When gaseous VMe4 (name: tetramethylvanadium) is calculated with ωB97X-D3(BJ), the distance from central V to ligand C is 2.005 Å, the narrowest C–V–C angle is 106 ° and the widest angle at vanadium between two V–C bonds is 111 °.
We ran ωB97X-D3(BJ) on gaseous V(vinyl)Cl3 (name: trichloro(vinyl)vanadium) and found that its distance from central V to ligand C is 1.954 Å, its smallest vanadium–chlorine internuclear separation (central atom to ligand) is 2.130 Å, its largest V–Cl separation between centre and ligand is 2.149 Å, its smallest angle subtended at vanadium by its carbon and chlorine neighbours is 102 °, its ∠(C–V–Cl)_max is 111 ° and its narrowest Cl–V–Cl angle is 112 °.